First-principles data

| Formula | Symmetry | Case | Method | Remark | Result | measured |
|---|---|---|---|---|---|---|
| CaNb2O6 | C2/m | neutral Ca vacancy, 36-atom cell, from the pure elements | LDA | doubtful: it includes the strain energy of another functional's geometry | formation energy 12.08 eV | - |
| intermetallic Au4Cu5Zn | C2/m, monoclinic | - | PBEsol | without LO-TO splitting | highest zone-center phonon frequency 206 cm-1 | - |
| intermetallic MgZr4Cu | P4/mmm, tetragonal | - | r2SCAN | - | lattice constant a 3.169 Å; lattice constant c 12.71 Å; density 5.889 g/cm³; mean distance to the nearest neighbour 2.993 Å; shortest distance between two atoms 2.836 Å | - |
| intermetallic Ta5W4Mo | P4/mmm, tetragonal | - | PBEsol | - | volume 16.5 Å³/atom | - |
| BaScAuSe3 | P21/m | (010) surface, 8.1 Å film | HISS | - | electron affinity 2.79 eV | - |
| plutonium osmium boride PuOsB4 | Cmmm, orthorhombic | (010) facet, 9.4 Å film | PBEsol | not the ground state | density of states within about 0.2 eV of the Fermi level 1.115 states/eV per atom; spin polarisation near the Fermi level 77.04 %; largest spin moment on one atom 4.309 μB | - |
| BiBr3 | P21/c | sheet, 1 layer | optB88-vdW | - | electron affinity 4.55 eV | - |
| cubic trizinc dinitride | - | point defect Co(Zn), 1 in 24 | HSE06 | - | theoretical widest gap near the Fermi level 0.864 eV; theoretical gap between filled and empty levels 0.864 eV; net spin moment of the cell 3 μB; largest spin moment on one atom 2.496 μB | Zn3N2 (Ia-3): optical gap 1.52 eV (film, direct transition assumed, optical absorption) |
| intermetallic Y2PdCuAl4 | Amm2, orthorhombic | point defect Au(Cu), 1 in 4 | r2SCAN | - | density of states within about 0.4 eV of the Fermi level 0.299 states/eV per atom | - |
| InGeTe3 | P21/m | - | PBEsol | - | formation energy -0.11 eV/atom | - |
| Mg6In2Ga | P-62m | - | HSEsol+SOC | - | density of states within about 0.2 eV of the Fermi level 0.290 states/eV per atom | - |
| Rb4Au2SbBi | Amm2 | neutral Sb vacancy, 32-atom cell | B1WC | - | largest spin moment on one atom 0.026 μB | - |
| (110)-oriented intermetallic Mg2NiCu surface | Fm-3m, cubic | 6.5 Å film | PBEsol | - | work function 4.09 eV | - |
| ScIn3Si4O14 | R-3m, rhombohedral | - | r2SCAN | - | hole mass (harmonic mean over directions) 1.318 m_e; shear modulus (Hill average) 121.3 GPa; Young's modulus (Hill average) 315.3 GPa; Poisson's ratio (Hill average) 0.299; longitudinal speed of sound in a polycrystal 8.560 km/s; transverse speed of sound in a polycrystal 4.580 km/s | - |
| nickel rhodium fluoride NiRhF6 | R-3, rhombohedral | (10-10) facet, 4.3 Å film | r2SCAN | - | net magnetic moment 0.38 μB/atom | - |
| magnesium cadmium zinc sulfide Mg3CdZn2S6 | R3m, rhombohedral | neutral point defect V(Mg) (site 2 of 3), 48-atom cell, from the pure elements | PBEsol | - | formation energy 5.80 eV | - |
| Ba6PtAu2Zn | R3 | neutral Zn-on-Au antisite (next to 1 Zn), 30-atom cell, from the pure elements | r2SCAN+SOC | doubtful: it includes the strain energy of another functional's geometry | formation energy 1.39 eV | - |
| InAl3As2Sb2 | P3m1, trigonal | - | SCAN | doubtful: the gap is so narrow that the bands may be crossed or inverted | theoretical smallest direct gap 0.021 eV | - |
| Ti6RuAlC4 | P-6m2 | Sn substituting for Al, 1 in 4 | PBEsol | - | density of states within about 0.4 eV of the Fermi level 0.380 states/eV per atom | - |
| Zr3SSe4Te | P3m1 | - | HSE06+D3(BJ) | doubtful: the average over energy may be far from the value at the Fermi level itself, and can even change the other way | density of states within about 0.4 eV of the Fermi level 0.109 states/eV per atom | - |
| Rh2Co3Ni | P3m1 | (11-20) surface, 6.4 Å film | SevenNet-0 (machine-learned potential) | - | surface energy 2.10 J/m2 | - |
| Zr2TiSn | P4/mmm | Ta substituting for Zr, 1 in 16 | PET-OMAD-S (machine-learned potential) | - | substitution energy 0.64 eV | - |
| indium aluminum phosphide InAl2P3 | Cc, monoclinic | - | GFN1-xTB (tight binding) | - | volume 23.0 Å³/atom | - |
| RbFeO6I | P312 | (11-20) surface, 10.1 Å film | HSE06 | - | ionization energy 7.95 eV | - |